Computed values

- a Ga dangling bond (backed by two As and one O) with added OH near the interface of Al2O3 on cation-terminated In0.5Ga0.5As(001), 0.4 Å into the In0.5Ga0.5As from interface 1, the upper cation-terminated (001) face of In0.5Ga0.5As against Al2O3: DFT-r2SCAN (remark: one site in one model; shallow levels aren't counted; a lower structure may be missing) q (E_VBM ≤ E_F ≤ E_CBM, In₀.₅Ga₀.₅As) 0.00 e